Calculated properties

According to rev-vdW-DF2, CdZnIn4Sn2As8 (C2) has a computed band gap of 0.00 eV. At the DFT-HSE06 level, lead lutetium tantalate (Pb2LuTaO6) (R3) shows a computed band gap of 4.13 eV. At the DFT-r2SCAN level, Hf31C16N16 (R3m) shows a computed band gap of 0.00 eV. At the DFT-HSE06 level, BaCaIn4As2P2 (P-3m1) shows a computed band gap of 0.68 eV. According to DFT-HSE06, Li2GaGeO3N (Pmn2_1) has a computed band gap of 3.33 eV. According to DFT-HSE06, lithium gallium oxide (LiGaO2) (P2_12_12_1) has a computed band gap of 5.06 eV. In experiments on LiGaO2 (orthorhombic, Pna21), the band gap is 5.6 eV. At the r²SCANh level, LuGa(BO3)2 (R-3) shows a computed band gap of 6.70 eV. According to DFT-r2SCAN, InNbO2F (P4mm) has a computed band gap of 0.00 eV. At the r²SCAN+rVV10 level, ZnSb2 (I4_122) shows a computed band gap of 0.00 eV. At the DFT-r2SCAN level, Zr3TiPt2N (Fd-3m) shows a computed band gap of 0.00 eV. At the DFT-HSE06 level, lutetium orthophosphate (LuPO4) (P6_222) shows a computed band gap of 7.15 eV. Measurements on LuPO4 (I41/amd) find a band gap of 8.3 eV. According to r²SCAN+U, CuBeO2 (P4_2/mmc) has a computed band gap of 1.67 eV.